compound & space group & system & theory & result \\
\hline
WMoO$_6$ & No. 25 & biaxially strained by -2% in the (010) plane & GGA-PBEsol & unit-cell parameter a 3.694 Å; b-axis lattice constant 7.550 Å; c 3.866 Å; D$_{calc}$ 5.787 g/cm³; mean NN distance 1.814 Å; shortest bond length from Mo to its first coordination sphere 1.722 Å \\
Ga5As4Sb & Imm2 & +1.5% biaxial strain in the (010) plane & GGA-PBEsol & unit-cell parameter a 4.134 Å; b-axis lattice constant 20.20 Å; c 5.825 Å; D$_{calc}$ 5.258 g/cm³; mean NN distance 2.479 Å; shortest bond length from As to its first coordination sphere 2.460 Å \\
In$_2$GaAlN$_4$ & No. 6 & uniaxially strained by -2% along [001] & GGA-PBEsol & unit-cell parameter a 5.493 Å; b-axis lattice constant 3.356 Å; c 5.653 Å; D$_{calc}$ 6.093 g/cm³; mean NN distance 1.960 Å; shortest bond length from Ga to its first coordination sphere 1.919 Å \\
Pd$_2$InAl$_3$ & No. 42 & biaxially strained by +2% in the (100) plane & GGA-PBEsol & unit-cell parameter a 5.304 Å; b-axis lattice constant 9.065 Å; c 8.645 Å; D$_{calc}$ 6.529 g/cm³; mean NN distance 2.658 Å; shortest bond length from Pd to its first coordination sphere 2.619 Å \\
BaZn2 & Imma & -2% biaxial strain in the (001) plane & GGA-PBE & unit-cell parameter a 4.467 Å; b-axis lattice constant 7.611 Å; c 10.03 Å; D$_{calc}$ 5.223 g/cm³; mean NN distance 2.876 Å; shortest bond length from Ba to its first coordination sphere 3.549 Å \\
Mg$_3$SeTe$_2$ & No. 44 & uniaxially strained by -1.5% along [100] & GGA-PBEsol & unit-cell parameter a 4.374 Å; b-axis lattice constant 13.32 Å; c 6.312 Å; D$_{calc}$ 3.677 g/cm³; mean NN distance 2.644 Å; shortest bond length from Mg to its first coordination sphere 2.576 Å \\
WSSe & - & isolated sheet & r2SCAN meta-GGA & unit-cell parameter a 3.248 Å; mean NN distance 2.455 Å; out-of-plane distance between the outermost atoms 3.223 Å; shortest bond length from W to its first coordination sphere 2.418 Å; longest W bond length in the first coordination shell 2.529 Å \\
YNiGa$_3$Ge & No. 107 & - & GGA-PBE & unit-cell parameter a 4.216 Å; c 24.10 Å \\